Sn3SiO8 (P2) (at the lattice parameters of Sn3GeO8) was studied in PBEsol, where its average nearest-neighbour interatomic distance equals 1.925 Å and its average distance from the Si site to its 6 nearest neighbors equals 1.853 Å.
Ti2CuAl (Cmmm) (+3.6% [100] uniaxial strain, lateral dimensions fixed) was studied in r2SCAN, where its average nearest-neighbour interatomic distance equals 2.788 Å, its shortest Ti–neighbor distance in the first coordination shell equals 2.788 Å and its longest Ti–neighbour distance in the first coordination sphere equals 2.894 Å.
Pb2In2Se5 (P-3m1) (at the lattice parameters of Pb2Bi2Se5) was studied in rev-vdW-DF2, where its average nearest-neighbour interatomic distance equals 2.926 Å and its average distance from the In site to its 6 nearest neighbors equals 2.898 Å.
Within r2SCAN+D3(BJ), Al4Se3S (P3m1) (at the lattice parameters of Ga4Se3S) is found to have an average nearest-neighbour interatomic distance of 2.409 Å and an average distance from the Al site to its 4 nearest neighbors of 2.448 Å.
A sheet of SrSbSe2Br was studied in PBEsol, where its average nearest-neighbour interatomic distance equals 2.860 Å, its out-of-plane distance between the outermost atoms equals 11.15 Å, its cell parameter a equals 4.332 Å and its average distance from the Br site to its 4 nearest neighbors equals 3.064 Å.
HfCrC (P3m1) (at the lattice parameters of HfMoC) was studied in PBEsol, where its average nearest-neighbour interatomic distance equals 2.110 Å and its average distance from the Cr site to its 3 nearest neighbors equals 2.030 Å.
Within PBE, B2 PdAl ((110) biaxial strain, ε∥ = +1%, ε⊥ = 0) is found to have an average nearest-neighbour interatomic distance of 2.673 Å, a shortest Al–neighbor distance in the first coordination shell of 2.673 Å and a longest Al–neighbour distance in the first coordination sphere of 2.691 Å.
Within PBE, kesterite-type copper magnesium tin sulfide ((001) biaxial strain, ε∥ = +3%, ε⊥ = 0) is found to have an average nearest-neighbour interatomic distance of 2.408 Å, a shortest Mg–neighbor distance in the first coordination shell of 2.511 Å and a longest Mg–neighbour distance in the first coordination sphere of 2.511 Å.
2H-tin(IV) sulfide (+1.5% shear deformation between [11-20] and [0001]) was studied in PBE+D3(BJ), where its average nearest-neighbour interatomic distance equals 2.580 Å, its shortest S–neighbor distance in the first coordination shell equals 2.580 Å and its longest S–neighbour distance in the first coordination sphere equals 2.586 Å.
Within PBE+D3(BJ), HfPtS2Se2 (P2/m) (+2.25% shear deformation between [001] and [010]) is found to have an average nearest-neighbour interatomic distance of 2.490 Å, a shortest Hf–neighbor distance in the first coordination shell of 2.542 Å and a longest Hf–neighbour distance in the first coordination sphere of 2.658 Å.
NbP (niobium phosphide) (I41md) ((001) biaxial strain, ε∥ = +1%, ε⊥ = 0) was studied in PBEsol, where its average nearest-neighbour interatomic distance equals 2.533 Å, its shortest Nb–neighbor distance in the first coordination shell equals 2.533 Å and its longest Nb–neighbour distance in the first coordination sphere equals 2.545 Å.
TaWN (P3m1) (on the lattice of TaWC) was studied in PBE, where its average nearest-neighbour interatomic distance equals 2.163 Å and its average distance from the N site to its 6 nearest neighbors equals 2.170 Å.
Within r2SCAN, Mo2Ti2CN3 (R3m) (at the lattice parameters of Zr2Ti2CN3) is found to have an average nearest-neighbour interatomic distance of 2.183 Å and an average distance from the Mo site to its 6 nearest neighbors of 2.263 Å.
MoSiC2 (P3m1) ((11-20) biaxial strain, ε∥ = +4.5%, ε⊥ = 0) was studied in PBEsol, where its average nearest-neighbour interatomic distance equals 1.972 Å, its shortest Si–neighbor distance in the first coordination shell equals 1.923 Å and its longest Si–neighbour distance in the first coordination sphere equals 2.033 Å.
Within PBE+D3(BJ), CuInI4 (P-3m1) ((0001) biaxial strain, ε∥ = +2.4%, ε⊥ = 0) is found to have an average nearest-neighbour interatomic distance of 2.964 Å, a shortest Cu–neighbor distance in the first coordination shell of 2.842 Å and a longest Cu–neighbour distance in the first coordination sphere of 2.844 Å.
LaBi2 (Cmce) (on the lattice of YBi2) was studied in PBEsol, where its average nearest-neighbour interatomic distance equals 3.120 Å and its average distance from the La site to its 9 nearest neighbors equals 3.313 Å.
ScLi2 (I4/mmm) (at the lattice parameters of ScAg2) was studied in PBEsol, where its average nearest-neighbour interatomic distance equals 2.803 Å and its average distance from the Li site to its 10 nearest neighbors equals 2.882 Å.
Ba2NbTiO6 (P4/mmm) (+6.75% shear deformation between [100] and [001]) was studied in PBEsol, where its average nearest-neighbour interatomic distance equals 2.165 Å, its shortest Ti–neighbor distance in the first coordination shell equals 2.008 Å and its longest Ti–neighbour distance in the first coordination sphere equals 2.018 Å.
TiMoGe2 (P-6m2) ((0001) biaxial strain, ε∥ = +2.4%, ε⊥ = 0) was studied in r2SCAN, where its average nearest-neighbour interatomic distance equals 2.655 Å, its shortest Ge–neighbor distance in the first coordination shell equals 2.630 Å and its longest Ge–neighbour distance in the first coordination sphere equals 3.114 Å.
Within PBE, Zn3SO2 (Cmc21) ((001) biaxial strain, ε∥ = +1.5%, ε⊥ = 0) is found to have an average nearest-neighbour interatomic distance of 2.092 Å, a shortest Zn–neighbor distance in the first coordination shell of 2.037 Å and a longest Zn–neighbour distance in the first coordination sphere of 2.046 Å.
Within PBE, LuFeCrO4 (R3m) (+3.6% [0001] uniaxial strain, lateral dimensions fixed) is found to have an average nearest-neighbour interatomic distance of 2.044 Å, a shortest O–neighbor distance in the first coordination shell of 1.989 Å and a longest O–neighbour distance in the first coordination sphere of 2.086 Å.
LaLuAl2O6 (I-42m) ((001) biaxial strain, ε∥ = +1.5%, ε⊥ = 0) was studied in PBE, where its average nearest-neighbour interatomic distance equals 2.016 Å, its shortest Al–neighbor distance in the first coordination shell equals 1.891 Å and its longest Al–neighbour distance in the first coordination sphere equals 1.953 Å.
FePt2Ni (P4/mmm) (+1.5% shear deformation between [100] and [001]) was studied in PBE, where its average nearest-neighbour interatomic distance equals 2.652 Å, its shortest Pt–neighbor distance in the first coordination shell equals 2.652 Å and its longest Pt–neighbour distance in the first coordination sphere equals 2.733 Å.
KGeI2Br (P4/mmm) (on the lattice of KCdI2Br) was studied in PBEsol, where its average nearest-neighbour interatomic distance equals 3.057 Å and its average distance from the Ge site to its 6 nearest neighbors equals 2.860 Å.